Q: What does DFT-r2SCAN give for Sb at a Σ = 5 (001) twist boundary in bcc Mo (Mo-site substitution at the loosest site, GB area per solute 0.99 nm²) (remark: this method missed its lab check)?
A: The solute segregation energy, referenced to a substitutional site in bulk Mo (negative values favour segregation) is -0.79 eV.